Simulation summary

compound; system; method; remark; result
indium zinc oxide (amorphous, 1 In per 5 Zn); "Zn atom (bonded to 4 O; 3.99 Å from the defect) at an O vacancy holding one H (charge +1; as H on metal; the missing O was bonded to 4 Zn; nearest metals Zn at 1.9 Å, Zn at 2.0 Å, Zn at 2.0 Å, Zn at 2.8 Å and Zn at 3.1 Å)"; HSE06 on r2SCAN geometries; "such values missed their lab check; a learned potential made the glass"; nuclear quadrupole coupling constant C_Q of ⁶⁷Zn 24.8 MHz
indium zinc oxide (amorphous, 1 In per 1 Zn); Zn atom (bonded to 5 O at 1.91 to 2.50 Å), defect-free, quenched sample 4; r2SCAN with semicore states; "such values missed their lab check; a learned potential made the glass"; nuclear quadrupole coupling constant C_Q of ⁶⁷Zn -26.2 MHz
a-InGaZnO (In:Ga:Zn = 1:3:6); "Zn atom (bonded to 4 O; 3.68 Å from the defect) at an O vacancy (charge +2; the missing O was bonded to 1 Ga and 3 Zn; nearest metals Zn at 2.1 Å, Ga at 2.3 Å, Zn at 2.5 Å, Zn at 2.6 Å and Zn at 3.1 Å)"; r2SCAN meta-GGA; "such values missed their lab check; a learned potential made the glass; includes a lasting rearrangement of the glass"; "nuclear quadrupole coupling constant C_Q of ⁶⁷Zn 36.6 MHz; ηQ 0.26"
InGaZnO4 in the amorphous phase; Zn atom (bonded to 5 O at 1.93 to 2.22 Å), defect-free, quenched sample 8; r2SCAN with semicore states; "such values missed their lab check; a learned potential made the glass"; nuclear quadrupole coupling constant C_Q of ⁶⁷Zn -24.8 MHz
amorphous In-Ga-Zn oxide (In:Ga:Zn = 1:1:4); "Zn atom (neighbours O at 1.94, 1.98 and 2.01 Å; H at 1.62 Å; nearest metal Zn at 2.88 Å; 1.62 Å from the defect) at an O vacancy holding one H (charge -1; as H on metal; the missing O was bonded to 1 In and 3 Zn; nearest metals Zn at 1.6 Å, Zn at 1.8 Å, In at 2.0 Å, Zn at 2.1 Å and Zn at 3.5 Å)"; r2SCAN meta-GGA; "such values missed their lab check; a learned potential made the glass; it may ionize in a larger cell; metals trap two of the electrons, and in HSE06 such forms are almost never as stable as charge +1"; "nuclear quadrupole coupling constant C_Q of ⁶⁷Zn 15.1 MHz; ηQ 0.52"
gallium zinc oxide (amorphous, 1 Ga per 2 Zn); Zn atom (bonded to 4 O at 1.92 to 2.10 Å), defect-free, quenched sample 2; LAK on r2SCAN geometries; "such values missed their lab check; a learned potential made the glass"; nuclear quadrupole coupling constant C_Q of ⁶⁷Zn 18.0 MHz
amorphous In-Ga-Zn oxide (In:Ga:Zn = 1:2:1); "Zn atom (neighbours O at 1.98, 1.99, 2.16, 2.22 and 2.34 Å; nearest metal Ga at 3.22 Å; 2.44 Å from the defect) at interstitial H (charge +1; as a hydroxyl; nearest metals Ga at 2.4 Å, Ga at 2.4 Å, Zn at 2.4 Å, Ga at 2.7 Å and Zn at 2.9 Å)"; HSE06 on r2SCAN geometries; "such values missed their lab check; a learned potential made the glass"; "nuclear quadrupole coupling constant C_Q of ⁶⁷Zn 20.1 MHz; ηQ 0.33"
a-InGaZnO (In:Ga:Zn = 5:1:6); "Zn atom (bonded to 4 O; 2.78 Å from the defect) at an O vacancy holding one H (charge -1; as H on metal; the missing O was bonded to 2 In and 2 Zn; nearest metals In at 1.6 Å, In at 1.9 Å, In at 2.5 Å, Zn at 2.5 Å and Zn at 2.8 Å)"; LAK on r2SCAN geometries; "such values missed their lab check; a learned potential made the glass; it may ionize in a larger cell; metals trap two of the electrons, and in HSE06 such forms are almost never as stable as charge +1; includes a lasting rearrangement of the glass"; nuclear quadrupole coupling constant C_Q of ⁶⁷Zn 29.8 MHz